Formula	Symmetry	Theory	Remark	ΔH_mix relative to CSi3 (Pmmn) and CGe3 (Pmmn) [meV atom⁻¹]
CSiGe2	#31	MACE-MPA-0 (machine-learned potential)	doubtful: it relaxed to a cell whose proportions differ from the given one's by over 8%	15.13